DFT results

Crystal; System; Theory; Remark; Anion vertical detachment energy [eV]
gaseous GaMe2I; name: iododimethylgallium; r2SCAN-D4//ωB97X-D3(BJ); "not checked against measurements; probably a little low, as the bonds to iodine come out too short"; 1.68